Q: What does PBEsol give for ordered Mg0.5Zn0.5O (P3m1, trigonal) (under biaxial strain of +1.5% in the (0001) plane)?
A: The volume per atom is 12.0 Å^3/atom.